Computed values

We ran r²SCAN on orthorhombic SrCuO2 and found that its tensile modulus is 125 GPa. We ran r2SCAN+rVV10 on Ag2CdSiSeS3 (space group Pc) and found that its tensile modulus is 38 GPa. When VCoP (space group Pnma) is calculated with r²SCAN, the tensile modulus is 353 GPa. We ran r2SCAN+U on A-site-ordered perovskite LaCu3Cr4O12 and found that its tensile modulus is 312 GPa.